PBEsol at r2SCAN's lattice gives a H–vacancy defect pair (H<sub>i</sub>–V<sub>O</sub>) in monoclinic O<sub>2</sub>Zr (P2<sub>1</sub>/c, No. 14) (charge 0, at a 3-fold site of O, C1 symmetry, local vibrational mode: the highest of 2) (remark: the H fills the vacancy) a harmonic wavenumber of 1342 cm-1.
RPBE at r2SCAN's lattice predicts that Si on Hf's site next to Ta on Hf's site in monoclinic HfO2 (P21/c) (charge +1, C1 symmetry, local vibrational mode: the highest of 2, mainly a stretch of O-Si) (remark: its lab check passed, but had no case like this) has a harmonic wavenumber of 928 cm-1.
r2SCAN+rVV10//rev-vdW-DF2 predicts that CHC adsorbed on Si-terminated C54-TiSi2(111) (remark: the same calculation in rev-vdW-DF2 missed its lab check) has a formation energy (against CH4(g) and H2(g)) of 3.32 eV.
binary-encounter-Bethe (BEB) theory on Hartree-Fock orbitals with an ωB97M-V threshold gives gaseous Si(OH)(OEt) (name: ethoxo(hydroxo)silicon) (remark: not checked against measurements) a total electron-impact ionization cross section at 70 eV of 11.2 Å², a total electron-impact ionization cross section at 100 eV of 11.1 Å², a total electron-impact ionization cross section at 200 eV of 9.02 Å², a total electron-impact ionization cross section at 500 eV of 5.39 Å² and a total electron-impact ionization cross section at 1000 eV of 3.29 Å².
HSE06 + a hydrogenic model with r2SCAN's band mass gives a K interstitial in rhombohedral GaInO<sub>4</sub>Zn (R3m, No. 160) (remark: a lower state may be missing; the host's gap may be too narrow; this method missed its lab check) a transition level above valence band (+1/0) of 3.01 eV and a transition level below conduction band (+1/0) of 0.03 eV.
harmonic transition-state theory on r2SCAN+rVV10//rev-vdW-DF2 predicts that the loss of one H atom from adsorbed Hf(NH<sub>3</sub>)Cl<sub>4</sub> to the Hf/N-terminated HfN(100) surface, leaving Hf(NH<sub>2</sub>)Cl<sub>4</sub>* and H* (remark: the same calculation in rev-vdW-DF2 missed its lab check on barriers; the program warned about an electronic state; a much lower path may exist) has a log10 of the forward rate constant in s⁻¹ (200 °C) of -4.8, a log10 of the forward rate constant in s⁻¹ (300 °C) of -1.8, a log10 of the forward rate constant in s⁻¹ (400 °C) of 0.2 and a log10 of the backward rate constant in s⁻¹ (300 °C, per site at unit coverages) of -9.9.
r2SCAN on r2SCAN+rVV10 geometries predicts that intact adsorbed pyridine on a-Al<sub>2</sub>O<sub>3</sub> with OH coverage of 7.2 nm⁻² (0.90 nm⁻² coverage) (remark: one small patch, and a learned potential made the glass; the surface is metastable, as it has a lower form) has a shift of the vacuum level by the adsorbate (relative to the adsorbate-free surface) of -1.05 eV.
r2SCAN+rVV10 predicts that O2 adsorbed on bare Ru(0001) (coverage 0.99 per nm², intact) (remark: a lower site may have been missed; at best metastable, as a reacted form is lower in r2SCAN+rVV10) has a net Bader charge on the adsorbate of -0.94 e, a work function change on adsorption of 0.24 eV and a magnitude of the adsorbate's Hirshfeld spin moment of 0.00 μB.
PBEsol gives carbon at the Σ27 (115)[1-10] symmetric tilt boundary in face-centered cubic copper (one impurity atom per 1.00 nm²) (remark: the same calculation in r2SCAN missed its lab check) a segregation energy from an interstitial site in bulk Cu (negative if bound) (most stable site) of -0.59 eV.
r2SCAN+rVV10 + harmonic transition-state theory on rescaled r2SCAN geometries and vibrations predicts that O hopping between interstitial positions in orthorhombic IrSi (Pnma, No. 62) (fastest direction: [010], at 1 bar H<sub>2</sub>O and 1 bar H<sub>2</sub>, dilute limit, compound formation neglected) (remark: not checked against measurements; one hop wasn't confirmed by a DFT saddle, so a barrier may be higher) has a log10 of the permeability in atoms/(m s) (100 °C) of -15.9, a log10 of the permeability in atoms/(m s) (400 °C) of 0.0 and a log10 of the permeability in atoms/(m s) (800 °C) of 7.5.
ωB97M-V//r2SCAN+rVV10 gives clean anatase TiO<sub>2</sub>(101) with adsorbed C<sub>2</sub>H<sub>6</sub> (non-dissociative adsorption, θ = 0.86 nm⁻²) an adsorption energy (negative if bound) of -0.36 eV.
LDA predicts that wurtzite Al<sub>0.67</sub>Sc<sub>0.33</sub>N doped with 8.33% Y on the cation sites ((0001) film, equibiaxial strain -2%, one SQS realization, cell contents Al<sub>28</sub>Sc<sub>16</sub>Y<sub>4</sub>N<sub>48</sub>) (remark: the same calculation in r2SCAN+rVV10 missed its lab check) has an electromechanical coupling kt² of 16.2 %.
harmonic transition-state theory on RPBE//rev-vdW-DF2 predicts that SiH<sub>4</sub>_ads + F_ads → SiH<sub>3</sub>_ads + HF_ads over MnP-type RhSi(011) with Si termination (cell axes b < a < c) (remark: only an estimate, as no saddle converged) has a log10 of the forward rate constant in s⁻¹ (200 °C, per site at unit coverages) of 1.4, a log10 of the forward rate constant in s⁻¹ (300 °C, per site at unit coverages) of 3.3, a log10 of the forward rate constant in s⁻¹ (400 °C, per site at unit coverages) of 4.6 and a log10 of the backward rate constant in s⁻¹ (300 °C, per site at unit coverages) of 7.7.
scalar-relativistic r2SCAN gives the Ar + I system (two neutral atoms in free space) (lowest state identified, negative values mean the iodine end is negative) a dipole moment (1.2 Å apart) of -2.49 D, a dipole moment (1.3 Å apart) of -0.35 D, a dipole moment (1.4 Å apart) of -0.44 D, a dipole moment (1.5 Å apart) of -0.50 D, a dipole moment (1.6 Å apart) of -0.99 D and a dipole moment (1.8 Å apart) of -2.96 D.
RPBE predicts that cubic Ge (Fd-3m, No. 227) (shear plane (110), shear direction [1-10], remaining stresses zero) (remark: the same calculation in r2SCAN missed its lab check) has an ideal shear strength (first peak of the true stress) of 5.62 GPa.
rev-vdW-DF2 gives the band of the antisymmetric N-H stretch of weakly hydrogen-bonded NH2 bonded to Si (one mode per cell) at the reacting site before the step N-H* + SiH2I2 → N-SiH2I* + HI on β-Si3N4(0001) with 6.0 NH2 and 6.0 NH per nm² (1.5 nm² cell) (remark: not checked against measurements) an infrared intensity (per cell, field normal to the surface) of 3.7 km/mol.
rev-vdW-DF2//r2SCAN+rVV10 predicts that the reaction GeH4(g) → GeH3* + H* (dissociative adsorption) at the two atoms of one dimer (bare Si and bare Si) on clean Si(001)-2×1, with one Sb atom just under the site (2.36 nm² cell) (remark: r2SCAN+rVV10 missed its lab check on barriers; a barrierless path may exist) has an activation barrier (from the adsorbed state) of 0.42 eV, a transition-state energy (relative to the separated reactants) of 0.07 eV and a reverse barrier of 2.01 eV.
HISS gives an interstitial C atom close to the interface between SiO<sub>2</sub> and 4H-SiC(1-100) (0.2 Å into the 4H-SiC from interface 1, bonded to 1 C + 1 O at charge +2, bonded to 1 C + 1 O + 1 Si at charge -4, Fermi level at the VBM of 4H-SiC, against graphite) (remark: one site in one model; includes a wider rearrangement of the stack; probably a metastable form; its depth differs with its charge; not checked against measurements) a formation energy (charge +1) of 1.01 eV.
harmonic transition-state theory on r2SCAN+rVV10//rev-vdW-DF2 gives the decomposition of surface-bound Mo(OH) to surface-bound MoO and hydrogen adatom on Mo(111) (remark: the same calculation in rev-vdW-DF2 missed its lab check on barriers) a log10 of the forward rate constant in s⁻¹ (200 °C) of 3.1, a log10 of the forward rate constant in s⁻¹ (300 °C) of 4.8, a log10 of the forward rate constant in s⁻¹ (400 °C) of 6.0 and a log10 of the backward rate constant in s⁻¹ (300 °C, per site at unit coverages) of -0.5.
rev-vdW-DF2 predicts that the reaction Cu(iPr-amd)* → Cu(CH3CH(CH2)NC(CH3)NCH(CH3)CH3)* + H* on Al-terminated θ-CuAl2(001) precovered with 3.8 CH3 per nm² (1.83 nm² cell, iPr-amd: N,N'-diisopropylacetamidinate) (remark: this method missed its lab check on clean surfaces' barriers; the surface itself rearranges; the search may have missed a lower arrangement of the layer) has an energy of the transition state relative to the gas-phase reactant of -2.74 eV and an energy of the transition state less that on the clean surface, both relative to the gas of 0.13 eV.
rev-vdW-DF2 gives the band of the Mo-Cl stretch of Cl bonded to Mo (mixed with the motion of the slab's own bonds; one mode per cell) at the reacting site after the step MoO2Cl2 → MoO2Cl* + Cl* on bare AlN(10-10) (0.9 nm² cell) (remark: not checked against measurements; the product may have lower forms; less sure, as it couples to atoms that were held) an infrared intensity (per cell, field normal to the surface) of 14 km/mol.
r2SCAN-D4//ωB97X-D3(BJ) predicts that the gas-phase dissociative ionization e⁻ + NbEtF4 → NbF4 + C2H5⁺ + 2 e⁻ (remark: not checked against measurements) has a thermochemical threshold energy at 0 K of 10.48 eV.
HISS predicts that interstitial H in zinc-blende InP (F-43m) (net spin 1 μB at charge 0 and 0 μB at charge -1, in a metastable form at charge 0) (remark: one charge is never the lowest (negative U)) has a mass-weighted displacement ΔQ between the charge states (0/-1) of 5.44 amu^½ Å and a largest displacement of an atom between the charge states (0/-1) of 0.41 Å.
LAK on r2SCAN geometries gives P63mc 4H-SiC with 6.25% Ga occupancy of the C sublattice (3.0×10²¹ cm⁻³) (neutral dopants periodically arranged on hexagonal sites (4 Si neighbors, symmetry 3m), undoped lattice constants from r2SCAN, SOC omitted) (remark: not checked against measurements; another form is close in energy, and other methods may prefer it; the conduction band edge is ill-defined) a shift on doping of the lowest level into which the conduction band edge splits (minority spin) of -0.546 eV, a spectral weight of the lowest level into which the conduction band edge splits (minority spin) of 14 %, a shift on doping of the second-lowest level into which the conduction band edge splits (minority spin) of -0.061 eV, a spectral weight of the second-lowest level into which the conduction band edge splits (minority spin) of 11 %, a shift on doping of the third-lowest level into which the conduction band edge splits (minority spin) of 0.263 eV and a spectral weight of the third-lowest level into which the conduction band edge splits (minority spin) of 58 %.